{"formula": "CdSnWO6(100)", "sg": "#102", "case": "9.7 Å film", "xc": "HISS", "calculated lowest direct bandgap [eV]": 4.579}
{"formula": "ordered Ga0.8Al0.2Sb(100)", "sg": "#82", "case": "19.4 Å film", "xc": "HISS", "calculated lowest direct bandgap [eV]": 1.410, "experimental value": "Ga0.8Al0.2Sb (alloy, F-43m): band gap = 0.94 eV (300 K, cast ingot, p-type 8.6e17 to 2.8e18 cm-3, optical)"}
{"formula": "SrAg2Te2", "sg": "C2/c", "case": "(001) surface, 13.5 Å film", "xc": "r2SCAN+D3(BJ)-ATM", "calculated lowest direct bandgap [eV]": 1.300}
{"formula": "ordered MoSe0.5Te1.5", "sg": "#12", "case": "ultrathin sheet, 2 layers", "xc": "HSE06", "calculated lowest direct bandgap [eV]": 1.493}